Simulation summary

We ran r2SCAN molecular dynamics on one impact of a neutral 50 eV Ar atom on β-Si3N4(0001), bare and reconstructed (angle of incidence 55° (normal = 0°), 0.82 Å from N 0.5 Å below the top and 1.53 Å from Si 1.9 Å below the top, 0 K, depth below the topmost host atom, negative for positions above it) (remark: one trajectory, not a mean) and found that its total kinetic energy of the slab atoms after 115.5 fs is 13.61 eV, its total kinetic energy of the slab atoms after 156.8 fs is 10.53 eV and its total kinetic energy of the slab atoms after 532 fs is 5.54 eV.